According to DFT-r2SCAN, ZrTiNi2Ge4 (zirconium titanium nickel germanide) [P4mm] (under 15 GPa pressure) has a relative change in volume ΔV/V0 of -8.959 %. At the DFT-r2SCAN level, ZrCo2P2 (zirconium cobalt phosphide) [P-3m1] (under 1.5 GPa pressure) shows a relative change in volume ΔV/V0 of -0.788 %. According to DFT-r2SCAN, Ga4AlN5 (gallium aluminum nitride) [I-4m2] (under 2 GPa pressure) has a relative change in volume ΔV/V0 of -0.982 %. According to DFT-r2SCAN, Na3TaSe4 (sodium tantalum selenide) [I-42m] (under 1.5 GPa pressure) has a relative change in volume ΔV/V0 of -5.928 %. According to DFT-r2SCAN, rhombohedral lanthanum gallate [R-3c] (under 10 GPa pressure) has a relative change in volume ΔV/V0 of -4.670 %. At the DFT-r2SCAN level, In5As4Sb [R3m] (under 1.5 GPa pressure) shows a relative change in volume ΔV/V0 of -2.591 %. At the DFT-r2SCAN level, CsMg4PAs2 [P4/mmm] (at 4.5 GPa) shows a relative change in volume ΔV/V0 of -10.95 %. According to DFT-r2SCAN, NiAs-type titanium arsenide (under 8 GPa pressure) has a relative change in volume ΔV/V0 of -5.610 %. According to DFT-HSE06, bct Si [I4/mmm] (at 6 GPa) has a relative change in volume ΔV/V0 of -5.729 %. According to DFT-r2SCAN, Mg4Na2Cs2As3P [I4mm] (under 4 GPa pressure) has a relative change in volume ΔV/V0 of -12.50 %. According to r2SCAN+rVV10, GeSb2Se4 [R-3m] (at 1.5 GPa) has a relative change in volume ΔV/V0 of -3.395 %. At the HSE06+D3 level, hcp Ar [P63/mmc] (at 2 GPa) shows a relative change in volume ΔV/V0 of -27.28 %.